First-principles data

formula; system; functional; remark; average F–Si ICOHP of added F bonded to 1 Si [eV]; average F–Si ICOBI of added F atoms coordinated to 1 Si
α-quartz SiO2(10-10) with 7.6 vicinal silanols per nm², after adsorbing 4.6 HF per nm²; 1.31 nm² cell; r²SCAN+rVV10; from a provisional projection; -9.00; 0.66